{"formula": "protonolysis reaction TiF₄ + (CH₃)₃CNH₂ → Ti((CH₃)₃CNH)F₃ + HF in the gas phase", "xc": "PW6B95-D3(BJ)//ωB97X-D3(BJ)", "remark": "the same calculation in ωB97M-V missed its lab check on activation energies; the saddle lies below the separated products", "activation enthalpy at 298 K relative to the separated reactants on the singlet surface [kJ/mol]": 60.1}
{"formula": "gas-phase reaction TiCl4 + HF → TiFCl3 + HCl", "xc": "PBE0-D3(BJ)", "remark": "not checked against measurements; the barrier from the reactants' complex may be much higher", "one-step activation enthalpy at 298 K relative to the separated reactants [kJ/mol]": 28.7, "entropy change from separated reactants to the transition state of one step (298 K, 1 bar) [J/(mol K)]": -128}
{"formula": "gas-phase reaction Co(iPr-amd)2 → Co(iPr-amd)(CH3) + CH3CH(CH3)NCNCH(CH3)CH3", "case": "iPr-amd: N,N'-diisopropylacetamidinate", "xc": "RPBE//PBE0-D3(BJ)", "remark": "the same calculation in ωB97M-V missed its lab check on main-group barriers; a bond opens before this saddle, over an unknown barrier", "activation enthalpy at 298 K (one step) [kJ/mol]": 195.1}
{"formula": "gas-phase reaction In(dmap) + H2O → In(OH) + Hdmap", "case": "dmap: 1-dimethylamino-2-propoxo", "xc": "ωB97M-V//PBE0-D3(BJ)", "remark": "not checked against measurements; the saddle lies below the separated products; the reactants first form a complex; the barrier from the reactants' complex may be much higher", "one-step activation enthalpy at 298 K relative to the separated reactants [kJ/mol]": -38.6, "apparent Gibbs free energy barrier of the single step at 298 K and 1 bar, relative to infinitely separated reactants [kJ/mol]": 9, "apparent Gibbs free energy barrier of the single step at 500 K and 1 bar, relative to infinitely separated reactants [kJ/mol]": 41, "apparent Gibbs free energy barrier of the single step at 700 K and 1 bar, relative to infinitely separated reactants [kJ/mol]": 73}